- clean (0001) surface of ruthenium in comparison with amorphous SiO₂ bearing 4.1 OH per square nanometer, initial uptake of (1-ethyl-1,4-cyclohexadiene)(ethylbenzene)ruthenium after the inhibitor butanal (100 Pa; a full layer wherever it stays), precursor at 10 Pa: transition-state theory on r2SCAN+rVV10 (no better than guessing on published processes) (remark: this method missed its lab check on sticking probabilities; first steps on ideal surfaces, not a film's selectivity; one patch of a glass that a learned potential made; the limits are for a further step that takes 1 s or no time; the reference surface relaxed to a lower form; the slab has a lower form; this approach missed its lab check on selectivity; uptake on Ru(0001) is rough; uptake on SiO2 is rough) lower bound on log10(r_uptake on Ru(0001) / r_uptake on SiO₂) at 150 °C -19.5, lower bound on log10(r_uptake on Ru(0001) / r_uptake on SiO₂) at 250 °C -16.3, lower bound on log10(r_uptake on Ru(0001) / r_uptake on SiO₂) at 350 °C -13.6, upper limit of log10 of the uptake rate on Ru(0001) over that on SiO₂ at 150 °C -15.1, upper limit of log10 of the uptake rate on Ru(0001) over that on SiO₂ at 250 °C -9.1, upper limit of log10 of the uptake rate on Ru(0001) over that on SiO₂ at 350 °C -6.0